Computed values

LiCu2AgZrSe4 (P-42m) was studied in TM (remark: doubtful: the cell and its end members may not have kept one structure), where its enthalpy of mixing ΔH_mix from the P-43m end members LiAg3ZrSe4 and LiCu3ZrSe4 equals -14.35 meV per atom.